1. Ba2Pt2Al3 [C2/m]: hybrid DFT (HSE06) volume 24 Å³ per atom
2. orthorhombic GeSbTe [Pnna], freestanding sheet, 2 layers: r²SCAN+D3(BJ) electron affinity 3.9 eV